Q: What does HSE06 give for ordered In0.5Al0.5Sb (space group P-4m2)?
A: The calculated Eg is 1.22 eV.

Q: What does LDA give for Al4Cu2NiPt (space group Pmmm) ((001) in-plane biaxial strain of -1%)?
A: The calculated Eg is 0.00 eV.

Q: What does PBE give for ordered K2Se0.25S0.75 (space group Pm-3m)?
A: The calculated Eg is 2.24 eV.

Task: estimate the HSE06@PBE result for AlIn5P6 (space group Pm).
Answer: calculated Eg 1.44 eV